Simulation summary

trirutile ZnTa₂O₆, (100) face, thickness t = 7.1 Å
functional: DFT-PBEsol
E_surf: 1.0 J/m2

Y₃Ag₂In (P4/mmm, no. 123), (110) face, thickness t = 5.1 Å
functional: hybrid DFT (HSE06)
mean density of states in a window of roughly ±0.2 eV centred on E_F: 1.081 states/eV per atom